* RuSi (space group Pm-3m), Sn migration by the vacancy mechanism, on Si's site, paired with a vacancy of Si: RPBE on r²SCAN geometries (remark: the same calculation in r2SCAN missed its lab check) activation energy of diffusion at a fixed vacancy concentration 1.99 eV
* alpha-cristobalite SiO₂ (101) surface carrying 4.9 × 10¹⁴ single silanols/cm², band of the symmetric Ga-C stretch of CH3 bonded to Ga (mixed with the Ga-O stretch of O bonded to Ga and Si; motion of the slab's own bonds; 2 modes per cell) at the reacting site after the step O-SiMe3* + GaMe3 → O-GaMe2* + SiMe4 (earlier: SiMe3(NMe2) binds at O-H and loses NMe2 as HNMe2), lateral cell size 1.6 nm²: r²SCAN+rVV10 (remark: the product may have lower forms; less sure, as it couples to atoms that were held) share of the named motion in the band 49 %